Computed values

| crystal | space group | method | result |
|---|---|---|---|
| PbNi4Ta | P4/nmm | r2SCAN | computed band gap 0.00 eV |
| VZrC2 | P6_3/mmc | r2SCAN | net magnetic moment 0.17 μB per atom |